Computed values

With HSE06, we obtain for a Ca(Ba) center in Ba2SrAu [No. 123] (1 in 16) a DOS near E_F (about ±0.4 eV) of 0.884 states/eV per atom.

Calculations on a Zn(Pt) center in Fe4Pt [No. 87] (1 in 5) with r²SCAN+rVV10 yield a DOS near E_F (about ±0.4 eV) of 0.509 states/eV per atom, a spin polarisation near the Fermi level of -44.83 %, a total spin magnetic moment of the cell of 58.2 μB and a max. atomic spin moment m_s of 2.974 μB.